MgZr2F10 [C2/c]
functional: DFT (r2SCAN)
bandgap pressure coefficient α_P: 15.2 meV/GPa
calculated band-gap deformation potential dE_g/d ln V: -0.87 eV
calculated derivative of the smallest direct gap with respect to ln V: -0.83 eV
bulk modulus: 57.6 GPa

Na2Fe(SO4)2·2H2O [P21/c]
functional: r2SCAN+U
bandgap pressure coefficient α_P: -3.3 meV/GPa
calculated band-gap deformation potential dE_g/d ln V: 0.15 eV
calculated derivative of the smallest direct gap with respect to ln V: 0.17 eV
logarithmic derivative of the magnetic moment with respect to volume: 0.00
bulk modulus: 45.6 GPa

Ba2SiO4 [Pnma]
functional: DFT (r2SCAN)
bandgap pressure coefficient α_P: 54.7 meV/GPa
calculated band-gap deformation potential dE_g/d ln V: -3.46 eV
calculated derivative of the smallest direct gap with respect to ln V: -3.46 eV
bulk modulus: 63.2 GPa

C12H18MoN6O3 [R-3]
functional: r2SCAN+rVV10
bandgap pressure coefficient α_P: -49.4 meV/GPa
calculated band-gap deformation potential dE_g/d ln V: 0.75 eV
calculated derivative of the smallest direct gap with respect to ln V: 0.35 eV
bulk modulus: 15.2 GPa

Na2MnF5 [P21/c]
functional: r2SCAN+U
bandgap pressure coefficient α_P: -30.7 meV/GPa
calculated band-gap deformation potential dE_g/d ln V: 1.33 eV
calculated derivative of the smallest direct gap with respect to ln V: 1.30 eV
logarithmic derivative of the magnetic moment with respect to volume: 0.07
bulk modulus: 43.3 GPa

NaNd2RuO6 [P21/c]
functional: DFT (r2SCAN)
remark: 4f levels left out; 4f moments left out
bandgap pressure coefficient α_P: -11.1 meV/GPa
calculated band-gap deformation potential dE_g/d ln V: 1.40 eV
calculated derivative of the smallest direct gap with respect to ln V: 1.61 eV
logarithmic derivative of the magnetic moment with respect to volume: 0.10
bulk modulus: 126 GPa

C2H7GdO8S [P-1]
functional: r2SCAN+rVV10
bandgap pressure coefficient α_P: 78.3 meV/GPa
calculated band-gap deformation potential dE_g/d ln V: -4.05 eV
calculated derivative of the smallest direct gap with respect to ln V: -4.61 eV
logarithmic derivative of the magnetic moment with respect to volume: 0.00
bulk modulus: 51.8 GPa

hollandite-type manganese(IV) oxide
functional: r2SCAN+U
bandgap pressure coefficient α_P: 22.5 meV/GPa
calculated band-gap deformation potential dE_g/d ln V: -3.06 eV
calculated derivative of the smallest direct gap with respect to ln V: -3.24 eV
logarithmic derivative of the magnetic moment with respect to volume: 0.52
bulk modulus: 136 GPa
experiment: MnO2 (pyrolusite, P42/mnm): bulk modulus = 260 GPa (isothermal)

Er3Au3Sb4 [I-43d]
functional: DFT (r2SCAN)
remark: 4f levels left out
bandgap pressure coefficient α_P: -3.3 meV/GPa
calculated band-gap deformation potential dE_g/d ln V: 0.30 eV
calculated derivative of the smallest direct gap with respect to ln V: -1.21 eV
bulk modulus: 89.9 GPa

NaSi2N3 [Cmc21]
functional: DFT (r2SCAN)
bandgap pressure coefficient α_P: 47.5 meV/GPa
calculated band-gap deformation potential dE_g/d ln V: -9.47 eV
calculated derivative of the smallest direct gap with respect to ln V: -10.2 eV
bulk modulus: 200 GPa

Cs2H2P2O7 [C2/c]
functional: DFT (r2SCAN)
bandgap pressure coefficient α_P: 157 meV/GPa
calculated band-gap deformation potential dE_g/d ln V: -3.74 eV
calculated derivative of the smallest direct gap with respect to ln V: -3.74 eV
bulk modulus: 23.9 GPa

MnIn2F4 [I4/mmm]
functional: r2SCAN+U
bandgap pressure coefficient α_P: -23.7 meV/GPa
calculated band-gap deformation potential dE_g/d ln V: 1.22 eV
calculated derivative of the smallest direct gap with respect to ln V: 0.96 eV
logarithmic derivative of the magnetic moment with respect to volume: 0.04
bulk modulus: 51.5 GPa

PdSiS3 [C2/m]
functional: r2SCAN+rVV10
bandgap pressure coefficient α_P: -59.1 meV/GPa
calculated band-gap deformation potential dE_g/d ln V: 1.34 eV
calculated derivative of the smallest direct gap with respect to ln V: 0.65 eV
bulk modulus: 22.6 GPa

La2(C3H2O6)3·6H2O [R32]
functional: r2SCAN+rVV10
bandgap pressure coefficient α_P: -42.5 meV/GPa
calculated band-gap deformation potential dE_g/d ln V: 1.57 eV
calculated derivative of the smallest direct gap with respect to ln V: 1.78 eV
bulk modulus: 37.0 GPa

C6H6CuN2O4 [C2/c]
functional: r2SCAN+rVV10
bandgap pressure coefficient α_P: -7.9 meV/GPa
calculated band-gap deformation potential dE_g/d ln V: 0.18 eV
calculated derivative of the smallest direct gap with respect to ln V: 0.21 eV
logarithmic derivative of the magnetic moment with respect to volume: -0.03
bulk modulus: 23.4 GPa

Sc3CrO6 [R-3]
functional: r2SCAN+U
bandgap pressure coefficient α_P: 4.3 meV/GPa
calculated band-gap deformation potential dE_g/d ln V: -0.83 eV
calculated derivative of the smallest direct gap with respect to ln V: -0.83 eV
logarithmic derivative of the magnetic moment with respect to volume: 0.14
bulk modulus: 191 GPa